We ran DFT (LDA) on a neutral vacant palladium site (Va_Pd) in Ba2InPd3 in R-3m (24-atom cell, from the pure elements) (remark: doubtful: it includes the strain energy of another functional's geometry) and found that its E_form is 1.28 eV.
When a neutral copper-on-tin antisite (Cu_Sn) (site 2 of 3) in Au2CuNi3Sn6 in P-3m1 (36-atom cell, from the pure elements) is calculated with r2SCAN+rVV10 (remark: doubtful), the E_form is 1.36 eV.
We ran PET-OMAD-S (machine-learned potential) on a neutral N interstitial in LaAg5 in F-43m (24-atom cell, La-rich) and found that its E_form is 0.81 eV.
We ran DFT-r2SCAN on a neutral S vacancy (next to 1 Cd and 3 Zn) in Cd2Zn3S3Se2 in Cm (30-atom cell, from the pure elements) and found that its E_form is 3.49 eV.